DFT results

V_O with 2 added H near the a-HfO$_2$/a-SiO$_2$ interface, 5.5 angstroms inside the HfO$_2$ (amorphous) from interface 1 | TASK (remark: one site in one model; a metastable level in HSE06; the passivant doesn't stay bonded at the defect; the same calculation in HSE06 missed its lab check) | Fermi level above the amorphous HfO$_2$ VBM at which charge states +4 and +3 have equal formation energy 3.56 eV | Fermi level above the amorphous HfO$_2$ VBM at which charge states +3 and +2 have equal formation energy 1.21 eV
Rh(111) (clean), band of the twist of NH2 bonded to two Rh (2 modes per cell) at the reacting site after the step N2H4 → NH2* + NH2* (N2H4 dissociates at its N-N bond), in-plane cell area of 1.0 nm² | r²SCAN+rVV10 (remark: such values missed their lab check in r2SCAN+rVV10; the product may have lower forms) | intensity-weighted centroid of the harmonic frequencies 659 1/cm | harmonic wavenumber with deuterium substituted for hydrogen 468 1/cm